Computed values

Task: estimate the transition-state theory on optB88-vdW//r²SCAN+rVV10 result for the reaction Cl* + SiH3Cl → H* + SiH2Cl2 on Si(100)-(2×1):Cl with one Cl per dimer atom (1.18 nm² cell, gas at 10 Pa) (remark: r2SCAN+rVV10 missed its lab check on sticking probabilities).
Answer: log10 of the net rate per site in s⁻¹ at 150 °C, for this reaction in the absence of competing ones -14.2, log10 of the net rate per site in s⁻¹ at 250 °C, for this reaction in the absence of competing ones -11.3, log10 of the net rate per site in s⁻¹ at 350 °C, for this reaction in the absence of competing ones -9.4 and log10 of the net rate per site in s⁻¹ at 450 °C, for this reaction in the absence of competing ones -8.0